Calculated properties

Compound	Case	Functional	Remark	Result
cyclo[CH(CH2CH3)CH2CH2CH2CH2] adsorbate on the Al-terminated (10-11) surface of Ni2Al3	-	rev-vdW-DF2	this method missed its lab check on binding energies	ΔG_ads (harmonic approximation, 200 °C, 10 Pa) 0.64 eV; ΔG_ads (harmonic approximation, 300 °C, 10 Pa) 0.89 eV; ΔG_ads (harmonic approximation, 400 °C, 10 Pa) 1.13 eV
Al(N(CH3)2)2(Me-amd) adsorbed on Al-terminated θ-CuAl2(001)	Me-amd: N,N'-dimethylacetamidinate	rev-vdW-DF2	this method missed its lab check on binding energies	ΔG_ads (harmonic approximation, 300 °C, 10 Pa) -0.23 eV; ΔG_ads (harmonic approximation, 400 °C, 10 Pa) 0.17 eV